GGA-PBEsol predicts that substitutional Ti on the Mo site at the 1/2⟨111⟩ screw dislocation in Mo (Im-3m) (1/2⟨111⟩ dislocation, line along ⟨111⟩, one defect every 8.1 Å along the dislocation) has a distance between Ti and its closest neighboring atom in the bulk of 2.72 Å and a Löwdin charge of Ti in the bulk of 0.28 e.